Computed values

* InGaZnO4 in the amorphous phase, O atom (bonded to 1 Ga and 3 Zn at 1.93 to 2.13 Å), defect-free, quenched sample 4: LAK on r²SCAN geometries (remark: such values missed their lab check; a learned potential made the glass) quadrupole coupling C_Q of ¹⁷O -1.56 MHz